First-principles data

Cu2SSe3SiZn in P1, #1 / HSE06 hybrid DFT / theoretical largest gap near EF 1.786 eV / theoretical highest occupied to lowest unoccupied eigenvalue gap 1.786 eV
I2O7Ti in Cmc21, #36, neutral iodine-site vacancy (V_{I}), 40-atom simulation cell / r2SCAN+rVV10 / theoretical largest gap near EF 1.563 eV / theoretical highest occupied to lowest unoccupied eigenvalue gap 1.563 eV
Na3InP2O8 in C2/m, Si substituting for P, 1 in 8 / GW (G0W0@r2SCAN) / theoretical largest gap near EF 3.483 eV / theoretical highest occupied to lowest unoccupied eigenvalue gap 2.768 eV
NbCoCuIn in F-43m / HSE06 hybrid DFT / theoretical largest gap near EF 0.335 eV / theoretical highest occupied to lowest unoccupied eigenvalue gap 0.335 eV